amorphous In-Zn oxide (In:Zn = 1:3), Zn atom (bonded to 4 O; 2.98 Å from the defect) at an O vacancy holding one H (charge +1; as H on metal; the missing O was bonded to 1 In and 3 Zn; nearest metals Zn at 1.8 Å, Zn at 2.0 Å, In at 2.4 Å, Zn at 2.5 Å and Zn at 3.0 Å) by r2SCAN (remark: such values missed their lab check; a learned potential made the glass) -> C_Q(⁶⁷Zn) -17.8 MHz, quadrupolar asymmetry 0.57
a-In–Ga–Zn–O with cation ratio In:Ga:Zn = 1:3:2, Zn atom (bonded to 4 O and 1 H; to 4 O without the defect; 1.97 Å from the defect) at an O vacancy holding one H (charge +1; as H on metal; the missing O was bonded to 2 Ga and 1 Zn; nearest metals Ga at 1.8 Å, Zn at 2.0 Å, Ga at 2.8 Å, Zn at 3.3 Å and Ga at 3.5 Å) by HSE06 on r2SCAN geometries (remark: such values missed their lab check; a learned potential made the glass; includes a lasting rearrangement of the glass; the sign means little, as η is near 1) -> C_Q(⁶⁷Zn) -27.4 MHz
amorphous In-Ga-Zn oxide (In:Ga:Zn = 1:1:2), Zn atom (neighbours O at 1.90, 1.95 and 2.08 Å; H at 1.61 Å; nearest metal In at 3.21 Å; 1.61 Å from the defect) at interstitial H (charge -1; as H on metal; nearest metals Zn at 1.6 Å, Ga at 1.8 Å, Zn at 2.9 Å, Ga at 3.0 Å and Ga at 3.3 Å) by LAK on r2SCAN geometries (remark: such values missed their lab check; a learned potential made the glass; usually not the lowest form at this charge; includes a lasting rearrangement of the glass) -> C_Q(⁶⁷Zn) 19.4 MHz, quadrupolar asymmetry 0.76
amorphous In-Zn-O with In:Zn = 1:5, Zn atom (bonded to 4 O; 2.40 Å from the defect) at interstitial H (charge +1; as a hydroxyl; nearest metals Zn at 2.3 Å, Zn at 2.4 Å, Zn at 2.6 Å, Zn at 2.7 Å and Zn at 2.8 Å) by r2SCAN (remark: such values missed their lab check; a learned potential made the glass; includes a lasting rearrangement of the glass) -> C_Q(⁶⁷Zn) -19.7 MHz, quadrupolar asymmetry 0.81
amorphous Ga-Zn-O with Ga:Zn = 1:1, Zn atom (bonded to 4 O at 1.91 to 2.08 Å) (the higher in coupling of 2 such), defect-free, melt-quenched sample 8 by HSE06 on r2SCAN geometries (remark: such values missed their lab check; a learned potential made the glass) -> C_Q(⁶⁷Zn) 25.0 MHz
amorphous Ga-Zn-O with Ga:Zn = 1:5, Zn atom (bonded to 4 O and 1 H; to 5 O without the defect; 2.09 Å from the defect) at an O vacancy holding one H (charge +1; as H on metal; the missing O was bonded to 1 Ga and 3 Zn; nearest metals Zn at 1.7 Å, Zn at 2.1 Å, Zn at 2.2 Å, Ga at 3.0 Å and Zn at 3.4 Å) by r2SCAN (remark: such values missed their lab check; a learned potential made the glass) -> C_Q(⁶⁷Zn) 17.3 MHz, quadrupolar asymmetry 0.75
a-In–Ga–Zn–O with cation ratio In:Ga:Zn = 10:1:1, Zn atom (bonded to 4 O; 3.71 Å from the defect) at an O vacancy (charge 0; the missing O was bonded to 4 In; nearest metals In at 1.7 Å, In at 2.0 Å, In at 2.5 Å, In at 2.9 Å and Zn at 3.7 Å) by r2SCAN (remark: such values missed their lab check; a learned potential made the glass; the sign means little, as η is near 1) -> C_Q(⁶⁷Zn) -16.3 MHz, quadrupolar asymmetry 0.98
amorphous In-Zn-O with In:Zn = 5:1, Zn atom (bonded to 4 O; 3.63 Å from the defect) at interstitial H (charge -1; as H on metal; nearest metals In at 1.8 Å, In at 1.9 Å, In at 3.0 Å, In at 3.5 Å and Zn at 3.6 Å) by LAK on r2SCAN geometries (remark: such values missed their lab check; a learned potential made the glass; usually not the lowest form at this charge; the sign means little, as η is near 1) -> C_Q(⁶⁷Zn) 14.8 MHz
amorphous Ga-Zn-O with Ga:Zn = 1:2, Zn atom (with a share of the trapped electrons; neighbours O at 1.93, 2.03 and 2.35 Å; nearest metal Zn at 2.45 Å; 1.66 Å from the defect) at an O vacancy holding one H (charge -1; as H on metal; the missing O was bonded to 1 Ga and 3 Zn; nearest metals Zn at 1.7 Å, Ga at 1.9 Å, Zn at 1.9 Å, Zn at 2.0 Å and Zn at 3.5 Å) by LAK on r2SCAN geometries (remark: such values missed their lab check; a learned potential made the glass; it may ionize in a larger cell; metals trap two of the electrons, and in HSE06 such forms are almost never as stable as charge +1) -> C_Q(⁶⁷Zn) 31.7 MHz, quadrupolar asymmetry 0.43
a-In–Ga–Zn–O with cation ratio In:Ga:Zn = 2:3:1, Zn atom (bonded to 5 O at 1.92 to 2.23 Å), defect-free, melt-quenched sample 5 by r2SCAN (remark: such values missed their lab check; a learned potential made the glass) -> C_Q(⁶⁷Zn) 22.1 MHz, quadrupolar asymmetry 0.85
amorphous In-Zn oxide (In:Zn = 1:2), Zn atom (bonded to 4 O; to 5 O without the defect; 3.21 Å from the defect) at interstitial H (charge -1; as H on metal; nearest metals Zn at 1.6 Å, In at 1.9 Å, Zn at 2.1 Å, Zn at 2.6 Å and Zn at 3.2 Å) by r2SCAN (remark: such values missed their lab check; a learned potential made the glass; usually not the lowest form at this charge) -> C_Q(⁶⁷Zn) 29.2 MHz, quadrupolar asymmetry 0.14
amorphous Ga-Zn-O with Ga:Zn = 2:1, Zn atom (bonded to 5 O at 1.95 to 2.36 Å), defect-free, melt-quenched sample 3 by r2SCAN (remark: such values missed their lab check; a learned potential made the glass) -> C_Q(⁶⁷Zn) -15.0 MHz, quadrupolar asymmetry 0.31
amorphous In-Ga-Zn oxide (In:Ga:Zn = 1:3:6), Zn atom (bonded to 4 O; 3.81 Å from the defect) at an O vacancy (charge +2; the missing O was bonded to 2 Ga and 1 Zn; nearest metals Ga at 2.0 Å, Zn at 2.5 Å, Zn at 3.1 Å, Ga at 3.2 Å and Zn at 3.4 Å) by HSE06 on r2SCAN geometries (remark: such values missed their lab check; a learned potential made the glass; includes a lasting rearrangement of the glass) -> C_Q(⁶⁷Zn) -22.8 MHz
amorphous In-Ga-Zn oxide (In:Ga:Zn = 1:1:4), Zn atom (bonded to 3 O and 1 H; to 4 O without the defect; 1.83 Å from the defect) at an O vacancy holding one H (charge +1; as H on metal; the missing O was bonded to 1 In, 1 Ga and 2 Zn; nearest metals Ga at 1.8 Å, Zn at 2.0 Å, In at 2.5 Å, Zn at 2.6 Å and Ga at 3.2 Å) by HSE06 on r2SCAN geometries (remark: such values missed their lab check; a learned potential made the glass) -> C_Q(⁶⁷Zn) -24.7 MHz
amorphous Ga-Zn-O with Ga:Zn = 5:1, Zn atom (bonded to 4 O at 1.93 to 2.05 Å), defect-free, melt-quenched sample 4 by HSE06 on r2SCAN geometries (remark: such values missed their lab check; a learned potential made the glass) -> C_Q(⁶⁷Zn) -10.0 MHz
amorphous InGaZnO4 quenched at 270 K/ps, Zn atom (bonded to 4 O; 2.58 Å from the defect) at interstitial H (charge +1; as a hydroxyl; nearest metals Zn at 2.6 Å, In at 2.6 Å, In at 2.7 Å, Zn at 2.9 Å and Ga at 3.2 Å) by r2SCAN (remark: such values missed their lab check; a learned potential made the glass; includes a lasting rearrangement of the glass) -> C_Q(⁶⁷Zn) -13.3 MHz, quadrupolar asymmetry 0.55